Computed values

## orthorhombic ordered Mg0.5Zn0.5O (space group Pmc21, #26), Al_Zn, ordered alloy
HSE06 results
shortest Al–O bond length, q = +1: 1.79 angstrom
Al dopant offset from the lattice site at q = +1: 0.01 angstrom